Calculated properties

GeHfO3 in P21/m, No. 11
functional: r2SCAN
ΔHf: -2.7 eV per atom

Y3Mg2In in P4/mmm, No. 123
functional: PET-OMAD-S (machine-learned potential)
ΔHf: -0.3 eV per atom

BaSe2S in P-421m, -3% uniaxial strain along [100], other dimensions held
functional: HISS
lowest optical phonon frequency at Γ (imaginary shown as negative): 68.98 cm^-1

Mn2CoGe in F-43m, No. 216, sheared by +4.5% between the [110] and [001] axes
functional: HSE06
remark: doubtful: the run may have ended in a false, metastable or unconverged electronic or spin state
lowest optical phonon frequency at Γ (imaginary shown as negative): 125.9 cm^-1

AcZn2PN4 in I-42m, +1.5% biaxial strain in the (100) plane
functional: r2SCAN
E(ε) − E(0): 3.849 meV atom⁻¹
average in-plane stress (tensile positive): 3.200 GPa

IrCu3Ag2 in P-3m1
functional: HSE06
B0: 141 GPa

WV2B6 in P6/mmm, No. 191
functional: HSE06
computed band gap Eg: 0.0 eV

In2Te in R-3m, No. 166, 4 GPa
functional: r2SCAN
lowest optical phonon frequency at Γ (imaginary shown as negative): 54.97 cm^-1

InGa5P3Sb3 in P3m1, No. 156
functional: r2SCAN
remark: without LO-TO splitting
highest phonon wavenumber at q = 0 (without LO–TO splitting): 356 cm^-1

MoSi in P213
functional: rev-vdW-DF2
ΔHf: -0.3 eV per atom

Si4GeSn3 in Pmm2, at 1 GPa
functional: PET-OMAD-S (machine-learned potential)
remark: without LO-TO splitting
highest phonon wavenumber at q = 0 (without LO–TO splitting): 443 cm^-1

Rb2MgCl2Br2 in I4/mmm
functional: HISS
computed band gap Eg: 6.3 eV

BaLa2ZnSe5 in I4/mcm, No. 140
functional: HSE06
computed lowest direct bandgap: 1.691 eV

beta-plumbic oxide in P42/mnm, No. 136, +2.4% biaxial strain parallel to (100), zero out-of-plane strain
functional: LDA
E(ε) − E(0): 16.51 meV atom⁻¹
average in-plane stress (tensile positive): 7.555 GPa

Ce4Mn4SiGe3 in I4mm
functional: HSEsol
computed band gap Eg: 0.0 eV

MnAlPb in I4mm, No. 107
functional: PBEsol
ΔHf: 0.3 eV per atom